## Pt₃Co on Ir(111) with an applied strain of +2%
RPBE results
d-band centre: -2.43 eV
lowest exchange energy with the second layer: 0.01 eV
height of OH above the scaling line: 0.04 eV

## Pt/Re/Ir(111) (ε = +1.2%, T = 150 °C)
VASP (RPBE) results
d-band centre: -2.80 eV
lowest exchange energy with the second layer: 0.58 eV
CO adsorption energy: -1.13 eV
M-CO stretch of atop CO: 459 cm⁻¹
C-O stretch of atop CO: 2070 cm⁻¹

## Ir₃Zn overlayer on Os/Ir(111) (+2% strain, 210 °C)
RPBE results
d-band centre: -1.96 eV
lowest exchange energy with the second layer: 0.60 eV
CO adsorption energy: -1.83 eV

## Pd₃Rh-covered Rh(111) subjected to +2% strain at T = 200 °C
RPBE results
d-band centre: -2.09 eV
lowest exchange energy with the second layer: 0.59 eV
CO adsorption energy: -1.66 eV

## Rh₃Au-covered Pt(111) subjected to +2% strain at T = 200 °C
Our DFT code (PBE) results
d-band centre: -1.61 eV
lowest exchange energy with the second layer: -0.38 eV
C-O stretch of atop CO: 2024 cm⁻¹
desorption temperature: 608 K
CO coverage: 0.74 ML

## Pd₃Pt overlayer on Ag/Pd(111) (−0.5% strain, 50 °C)
VASP (RPBE) results
d-band centre: -1.46 eV
lowest exchange energy with the second layer: 0.19 eV
CO adsorption energy: -1.50 eV
CO coverage: 0.50 ML

## Au/Pt(111) at −1.5% strain
Our DFT code (PBE) results
d-band centre: -3.39 eV
lowest exchange energy with the second layer: 0.27 eV
overpotential of oxygen reduction: 0.790 V
dissolution potential: 1.57 V

## Ir₃Ga-covered Ir(111) subjected to +2% strain at T = 210 °C
VASP (RPBE) results
d-band centre: -1.79 eV
lowest exchange energy with the second layer: -0.29 eV
CO adsorption energy: -1.74 eV
M-CO stretch of atop CO: 513 cm⁻¹
C-O stretch of atop CO: 2043 cm⁻¹

## Pt₃Sn overlayer on Re/Pd(111) (+2% strain, 50 °C)
RPBE results
d-band centre: -2.76 eV
lowest exchange energy with the second layer: 0.29 eV
CO adsorption energy: -0.932 eV

## Rh₃Ag-covered Ir(111) subjected to +1.5% strain at T = 200 °C
Our DFT code (PBE) results
d-band centre: -1.79 eV
lowest exchange energy with the second layer: 0.25 eV
C-O stretch of atop CO: 2011 cm⁻¹
desorption temperature: 578 K
CO coverage: 0.52 ML

## Pd on Pt(111) at +0.5% strain and 400 °C
RPBE results
d-band centre: -1.82 eV
lowest exchange energy with the second layer: -0.04 eV
CO adsorption energy: -1.54 eV

## Pt/Rh/Pd(111) at +1.5% strain
VASP (RPBE) results
d-band centre: -2.12 eV
lowest exchange energy with the second layer: 0.17 eV
height of OH above the scaling line: 0.17 eV
overpotential of oxygen reduction: 0.672 V

## Rh-covered Ir(111)
VASP (RPBE) results
d-band centre: -1.82 eV
lowest exchange energy with the second layer: -0.02 eV
height of OH above the scaling line: -0.07 eV
overpotential of oxygen reduction: 1.25 V

## Pd overlayer on Pt/Ag(111) held at 150 °C
Our DFT code (PBE) results
d-band centre: -1.62 eV
lowest exchange energy with the second layer: 0.03 eV
M-CO stretch of atop CO: 482 cm⁻¹
C-O stretch of atop CO: 2056 cm⁻¹

## Os(0001)-supported Rh₃Ag at a temperature of 0 °C
Our DFT code (PBE) results
d-band centre: -1.91 eV
lowest exchange energy with the second layer: 1.07 eV
CO adsorption energy: -1.75 eV
C-O stretch of atop CO: 2009 cm⁻¹

## Rh₃Ag-covered Rh(111) subjected to +1% strain at T = 150 °C
Our DFT code (PBE) results
d-band centre: -1.78 eV
lowest exchange energy with the second layer: 0.78 eV
CO adsorption energy: -2.04 eV
C-O stretch of atop CO: 2015 cm⁻¹